Simulation summary

Y4CSb2 in Fmmm
functional: PBEsol
density of states within about 0.4 eV of the Fermi energy: 0.699 states/eV per atom

Zn3Cu2Ca in P6/mmm, sodium on the calcium site (Na_{Ca}), 1 in 6
functional: HSE06
density of states within about 0.4 eV of the Fermi energy: 0.363 states/eV per atom